Calculated properties

crystal  symmetry  system  functional  remark  result
C3H5N3O4  Cc, no. 9  under 1.5 GPa pressure  r2SCAN+D3(BJ)  -  lowest zone-center optical phonon frequency (negative if imaginary) 66.07 cm⁻¹
PdPt4Ni3  I4/mmm  -  r2SCAN  doubtful  net magnetization 0.57 μ_B/atom
Mn2Ge  P63/mmc, no. 194  +2.25% equibiaxial strain in (0001)  MS2  -  net magnetization 1.26 μ_B/atom
Ca3Ag2Al  P4/mmm  -  HISS  without LO-TO splitting  maximum zone-center phonon frequency (no LO-TO splitting) 215 cm⁻¹